Calculated properties

monoclinic Y5La4Ca (space group C2/m, monoclinic)
functional: r²SCAN
5d-projected electron count per La site in the occupied bands: 2.5
centre of gravity of the occupied La 5d states with respect to the Fermi energy: -0.99 eV
4f-projected electron count per La site in the occupied bands: 0.1
centre of gravity of the occupied La 4f states with respect to the Fermi energy: -0.63 eV
4d-projected electron count per Y site in the occupied bands: 1.9
centre of gravity of the occupied Y 4d states with respect to the Fermi energy: -0.89 eV

tetragonal FeCuKS2 (space group I-4m2, tetragonal)
functional: r²SCAN
3p-projected electron count per S site in the occupied bands: 5.1
occupied S 3p band centre relative to the VBM: -4.53 eV

orthorhombic MnCoCuO4 (space group C2221, orthorhombic)
functional: r2SCAN+U
3d-projected electron count per Cu site in the occupied bands: 9.2
occupied Cu 3d band centre relative to the VBM: -3.50 eV
3d-projected electron count per Co site in the occupied bands: 7.2
occupied Co 3d band centre relative to the VBM: -2.95 eV
3d-projected electron count per Mn site in the occupied bands: 4.8
occupied Mn 3d band centre relative to the VBM: -4.53 eV

tetragonal Al9HfSc2 (space group P4/mmm, tetragonal)
functional: r²SCAN
3d-projected electron count per Sc site in the occupied bands: 2.2
centre of gravity of the occupied Sc 3d states with respect to the Fermi energy: -2.19 eV
5d-projected electron count per Hf site in the occupied bands: 3.6
centre of gravity of the occupied Hf 5d states with respect to the Fermi energy: -2.86 eV
3p-projected electron count per Al site in the occupied bands: 2.2
centre of gravity of the occupied Al 3p states with respect to the Fermi energy: -3.86 eV

monoclinic Ti4GeAs7 (space group Pm, monoclinic)
functional: r²SCAN
3d-projected electron count per Ti site in the occupied bands: 3.0
centre of gravity of the occupied Ti 3d states with respect to the Fermi energy: -2.19 eV
4s-projected electron count per Ge site in the occupied bands: 1.4
centre of gravity of the occupied Ge 4s states with respect to the Fermi energy: -8.69 eV
4p-projected electron count per Ge site in the occupied bands: 2.7
4s-projected electron count per As site in the occupied bands: 1.7

Rb2KGaBr4 (space group P2/m)
functional: r2SCAN+rVV10
4p-projected electron count per Ga site in the occupied bands: 0.9
4p-projected electron count per Br site in the occupied bands: 5.7
occupied Br 4p band centre relative to the VBM: -1.55 eV

Mg2Er Laves phase
functional: r²SCAN
5d-projected electron count per Er site in the occupied bands: 2.4
centre of gravity of the occupied Er 5d states with respect to the Fermi energy: -1.22 eV

monoclinic CoBaSbO5 (space group C2/c, monoclinic)
functional: r2SCAN+U
5p-projected electron count per Sb site in the occupied bands: 1.1
occupied Sb 5p band centre relative to the VBM: -4.82 eV
2p-projected electron count per O site in the occupied bands: 5.2
occupied O 2p band centre relative to the VBM: -2.30 eV

orthorhombic MgTmCsS3 (space group Cmcm, orthorhombic)
functional: r2SCAN+rVV10
5p-projected electron count per Cs site in the occupied bands: 6.0
occupied Cs 5p band centre relative to the VBM: -7.37 eV
5d-projected electron count per Tm site in the occupied bands: 1.9
3p-projected electron count per S site in the occupied bands: 5.1
occupied S 3p band centre relative to the VBM: -1.46 eV

tetragonal Ga4InAg4 (space group P42/nmc, tetragonal)
functional: r²SCAN
4d-projected electron count per Ag site in the occupied bands: 9.7
centre of gravity of the occupied Ag 4d states with respect to the Fermi energy: -5.36 eV
5s-projected electron count per In site in the occupied bands: 1.5
centre of gravity of the occupied In 5s states with respect to the Fermi energy: -4.52 eV
5p-projected electron count per In site in the occupied bands: 1.7
centre of gravity of the occupied In 5p states with respect to the Fermi energy: -3.49 eV

triclinic AuRbI2Br6 (space group P-1, triclinic)
functional: r2SCAN+rVV10
4p-projected electron count per Br site in the occupied bands: 5.3
occupied Br 4p band centre relative to the VBM: -1.92 eV

orthorhombic SnGe2Se2S (space group Cmc21, orthorhombic)
functional: r2SCAN+rVV10
5s-projected electron count per Sn site in the occupied bands: 1.8
occupied Sn 5s band centre relative to the VBM: -5.74 eV
5p-projected electron count per Sn site in the occupied bands: 1.8
4s-projected electron count per Ge site in the occupied bands: 1.8
occupied Ge 4s band centre relative to the VBM: -6.72 eV
4p-projected electron count per Ge site in the occupied bands: 2.0

tetragonal Ga12NiPr2 (space group P4/nbm, tetragonal)
functional: r²SCAN
4p-projected electron count per Ga site in the occupied bands: 2.0
centre of gravity of the occupied Ga 4p states with respect to the Fermi energy: -3.80 eV

tetragonal ZnPtNiZr (space group I-4m2, tetragonal)
functional: r²SCAN
3d-projected electron count per Zn site in the occupied bands: 9.9
centre of gravity of the occupied Zn 3d states with respect to the Fermi energy: -7.58 eV

rhombohedral KRaYB2O6 (space group R3m, rhombohedral)
functional: r²SCAN
2p-projected electron count per O site in the occupied bands: 5.0
occupied O 2p band centre relative to the VBM: -2.68 eV

NiCu3 (space group Pnma)
functional: r²SCAN
3d-projected electron count per Ni site in the occupied bands: 9.0
centre of gravity of the occupied Ni 3d states with respect to the Fermi energy: -1.50 eV
3d-projected electron count per Cu site in the occupied bands: 9.8
centre of gravity of the occupied Cu 3d states with respect to the Fermi energy: -3.02 eV

triclinic BaCu3V2O10H2 (space group P-1, triclinic)
functional: r2SCAN+U
5p-projected electron count per Ba site in the occupied bands: 5.9
occupied Ba 5p band centre relative to the VBM: -10.86 eV
3d-projected electron count per Cu site in the occupied bands: 9.2
occupied Cu 3d band centre relative to the VBM: -3.49 eV
3d-projected electron count per V site in the occupied bands: 2.9
occupied V 3d band centre relative to the VBM: -3.42 eV

tetragonal CuPt4La2P3 (space group P-4m2, tetragonal)
functional: r²SCAN
5d-projected electron count per La site in the occupied bands: 2.2
centre of gravity of the occupied La 5d states with respect to the Fermi energy: -3.20 eV
4f-projected electron count per La site in the occupied bands: 0.2
centre of gravity of the occupied La 4f states with respect to the Fermi energy: -2.39 eV
5d-projected electron count per Pt site in the occupied bands: 8.9
centre of gravity of the occupied Pt 5d states with respect to the Fermi energy: -3.99 eV

orthorhombic ordered In1.5Ga1.5Sn4 (space group Immm, orthorhombic)
functional: r²SCAN
5s-projected electron count per In site in the occupied bands: 1.4
centre of gravity of the occupied In 5s states with respect to the Fermi energy: -4.51 eV
5p-projected electron count per In site in the occupied bands: 1.6
centre of gravity of the occupied In 5p states with respect to the Fermi energy: -3.89 eV
4s-projected electron count per Ga site in the occupied bands: 1.2
centre of gravity of the occupied Ga 4s states with respect to the Fermi energy: -6.02 eV

cubic RhKRb2F6 (space group Fm-3m, cubic)
functional: r²SCAN
2p-projected electron count per F site in the occupied bands: 5.7
occupied F 2p band centre relative to the VBM: -4.06 eV

tetragonal Al4Ru5Ge (space group P4/mmm, tetragonal)
functional: r²SCAN
4p-projected electron count per Ge site in the occupied bands: 2.5
centre of gravity of the occupied Ge 4p states with respect to the Fermi energy: -4.64 eV

monoclinic Al4PdRh (space group C2/m, monoclinic)
functional: r²SCAN
4d-projected electron count per Rh site in the occupied bands: 8.5
centre of gravity of the occupied Rh 4d states with respect to the Fermi energy: -3.52 eV
4d-projected electron count per Pd site in the occupied bands: 9.3
centre of gravity of the occupied Pd 4d states with respect to the Fermi energy: -4.59 eV
3p-projected electron count per Al site in the occupied bands: 2.2
centre of gravity of the occupied Al 3p states with respect to the Fermi energy: -4.67 eV

double perovskite NbLaCa2O6
functional: r²SCAN
2p-projected electron count per O site in the occupied bands: 5.0
occupied O 2p band centre relative to the VBM: -1.66 eV

orthorhombic SnY2 (space group Pnma, orthorhombic)
functional: r²SCAN
4d-projected electron count per Y site in the occupied bands: 2.1
centre of gravity of the occupied Y 4d states with respect to the Fermi energy: -1.64 eV
5s-projected electron count per Sn site in the occupied bands: 1.3
centre of gravity of the occupied Sn 5s states with respect to the Fermi energy: -7.66 eV
5p-projected electron count per Sn site in the occupied bands: 3.2
centre of gravity of the occupied Sn 5p states with respect to the Fermi energy: -2.35 eV